DFT results

r2SCAN+rVV10 gives a 5-layer stack of BN in Ab Ba Ac Cb Bc stacking (sites lettered from the bottom, anions in capitals) (remark: not checked against measurements) a difference in mean electrostatic potential at the atomic sites (layer 5 minus layer 4, counted from the bottom) of -22.5 mV and an interlayer charge transfer (electrons moving from layer 4 up to layer 5) of 0.17 ×10¹² cm⁻². r2SCAN+rVV10 predicts that 5-ML MoS2 with AbA/CaC/AcA/CaC/AbA interlayer registry (sites lettered from the bottom, anions in capitals) (remark: not checked against measurements) has a difference in mean electrostatic potential at the atomic sites (layer 5 minus layer 4, counted from the bottom) of -62.0 mV and an interlayer charge transfer (electrons moving from layer 4 up to layer 5) of 1.79 ×10¹² cm⁻². r2SCAN+rVV10 gives a 5-layer stack of WSe2 in AbA CaC AbA BaB AbA stacking (sites lettered from the bottom, anions in capitals) (remark: not checked against measurements) a difference in mean electrostatic potential at the atomic sites (layer 5 minus layer 4, counted from the bottom) of -7.2 mV and an interlayer charge transfer (electrons moving from layer 4 up to layer 5) of 0.10 ×10¹² cm⁻². r2SCAN+rVV10 gives a 5-layer stack of WS2 in AbA BcB CaC AcA BaB stacking (sites lettered from the bottom, anions in capitals) (remark: not checked against measurements) a difference in mean electrostatic potential at the atomic sites (layer 5 minus layer 4, counted from the bottom) of 46.9 mV and an interlayer charge transfer (electrons moving from layer 4 up to layer 5) of -1.65 ×10¹² cm⁻².